First-principles data

Q: What does MS0 give for the (110) surface of MgYAu2 (P4/mmm) (7.2 Å film)?
A: The mean density of states in a window of roughly ±0.2 eV centred on EF is 0.550 states/eV per atom.

Task: estimate the r²SCAN result for hexagonal LaIrGe(11-20) (#194) (slab thickness = 6.4 Å).
Answer: mean density of states in a window of roughly ±0.2 eV centred on EF 0.979 states/eV per atom

Q: What does PBEsol give for monoclinic PtSeTe(010) (#11) (slab thickness = 9.8 Å) (remark: doubtful)?
A: The mean density of states in a window of roughly ±0.2 eV centred on EF is 0.391 states/eV per atom.

Task: estimate the PBEsol result for the (11-20) surface of AgMnSe2 (P-3m1) (7.5 Å film).
Answer: mean density of states in a window of roughly ±0.2 eV centred on EF 0.581 states/eV per atom, spin polarization near EF 79.07 % and largest local spin magnetic moment μ_spin 3.730 μ_B

Task: estimate the HSE06 result for the (100) surface of Pd2PtSn2 (Cmc21) (6.5 Å film) (remark: doubtful).
Answer: mean density of states in a window of roughly ±0.2 eV centred on EF 0.279 states/eV per atom

Q: What does MGGAC give for the (110) surface of Ta4Ru (I4/m) (15.3 Å film)?
A: The mean density of states in a window of roughly ±0.2 eV centred on EF is 0.846 states/eV per atom.

Q: What does r²SCAN give for a two-dimensional crystal of monoclinic Cu2Sb2Se5 (#12) (1L)?
A: The mean density of states in a window of roughly ±0.2 eV centred on EF is 0.526 states/eV per atom.

Task: estimate the vdW-DF3-opt1 result for ZrNb3N4 (P-6m2).
Answer: mean density of states in a window of roughly ±0.2 eV centred on EF 0.218 states/eV per atom